First-principles data

RPBE predicts that Rh(111) with a lattice strain of +2% (135 °C, 100 Pa) has a lowest exchange energy with the second layer of 0.00 eV, a barrier of O + H of 1.25 eV and a barrier of OH + H of 0.86 eV.

PBE gives the Ag3Pd/Pd(111) surface at 100 Pa and 100 °C a lowest exchange energy with the second layer of 0.13 eV, a barrier of O + H of 0.75 eV, a barrier of OH + H of 0.75 eV and a log10 of the cleaning time in seconds of -1.20.

PBE gives Os(0001), 400 °C, 10000 Pa a lowest exchange energy with the second layer of 0.00 eV, a barrier of O + H of 1.58 eV, a barrier of OH + H of 0.79 eV and a log10 of the cleaning time in seconds of -1.40.

PBE gives Pt/Re/Ru(0001) at 25 °C and 100 Pa a lowest exchange energy with the second layer of 1.09 eV, a barrier of O + H of 0.64 eV, a barrier of OH + H of 0.43 eV and a log10 of the cleaning time in seconds of -0.62.

RPBE predicts that Pd3Rh/Ir/Pt(111) at +2% strain has a lowest exchange energy with the second layer of 0.20 eV and a height of OH above the scaling line of -0.25 eV.

PBE predicts that Pt/Ni/Rh(111), 150 °C has a lowest exchange energy with the second layer of 0.51 eV, a M-CO stretch of atop CO of 459 cm⁻¹, a desorption temperature of 291 K and a CO coverage of 0.17 ML.

PBE gives the −1%-strained Pt/Ru(0001) surface at 10000 Pa and 300 °C a lowest exchange energy with the second layer of 0.52 eV, a barrier of O + H of 0.66 eV and a log10 of the cleaning time in seconds of -6.08.

PBE predicts that a slab of platinum on palladium on gold (111) strained by +1% and held at 100 Pa and 300 °C has a lowest exchange energy with the second layer of 0.04 eV, a barrier of O + H of 1.26 eV, a barrier of OH + H of 0.81 eV and a log10 of the cleaning time in seconds of -2.15.